{"formula": "ZrGeSb", "sg": "P4/nmm", "case": "(100) surface, 9.5 Å film", "xc": "WC", "remark": "doubtful", "density of states within about 0.2 eV of the Fermi level [states/eV per atom]": 0.575}
{"formula": "tetragonal HfSi5N8", "sg": "I-4", "case": "neutral vacant Si site (site 2 of 2), relative to the pure elements, supercell of 28 atoms", "xc": "GGA-PBEsol", "remark": "doubtful: the cell, or its vacuum, may be too small for this result", "formation energy [eV]": 8.1}